First-principles data

Formula & Space group & Case & Functional & Remark & Result \\
\hline
V2MoSi & P42/mmc & - & r²SCAN+rVV10 & doubtful: the average over energy may be far from the value at the Fermi level itself, and can even change the other way & DOS within ~0.4 eV of EF 0.735 states/eV per atom \\
Mg3Au12In & P4/mmm & - & r²SCAN+D3(BJ)-ATM & - & DOS within ~0.4 eV of EF 0.305 states/eV per atom \\
V3W3Ge2 & R32 & (10-10) facet, 5.9 Å thick layer & vdW-DF3-opt2 & - & work function Φ 4.5 eV \\
Y2Pt4InGe3 & C222 & Si dopant on a Ge site (Si_Ge) (8-fold site), 1 in every 9 substituted & PET-MAD-S 1.6 (machine-learned potential) & - & substitution energy -0.2 eV \\
Zr7TaAu2C4As2 & P3m1 & middle pair & WC & doubtful: it includes the strain energy of another functional's geometry & defect pairing energy (negative when pairing is favourable) 0.031 eV \\
LaCe2Sn3Bi6 & C2/m & - & rMS-RPBEl & - & calculated energy band gap 0.0 eV \\
La2Ir & P-3m1 & (10-10) facet, 14.6 Å thick layer & rev-vdW-DF2 & - & work function Φ 2.9 eV \\
Mn3ReAl2 & Amm2 & - & PBEsol & doubtful: it relaxed to a cell whose proportions differ from the given one's by over 8% & longitudinal sound velocity vl (polycrystalline) 6.708 km s⁻¹; transverse acoustic velocity vT in polycrystalline form 3.853 km s⁻¹; Debye characteristic temperature from elastic data 556.1 K \\
SrNi4P2 & Cmmm & (110) surface, 14.9 Å film & HSE06 & - & DOS within ~0.2 eV of EF 0.463 states/eV per atom \\
MgAs2O6 & P-31m & - & HSEsol & - & calculated energy band gap 5.3 eV \\
Mg2Ir2Al & Immm & (010) facet, 11.1 Å thick layer & WC & - & work function Φ 4.0 eV \\
hexagonal perovskite Ba5Nb4O15 & - & Sb dopant on a Nb site (Sb_Nb) (3-fold site), 1 in every 4 substituted & SCAN & doubtful: it includes the strain energy of another functional's geometry & substitution energy 5.8 eV \\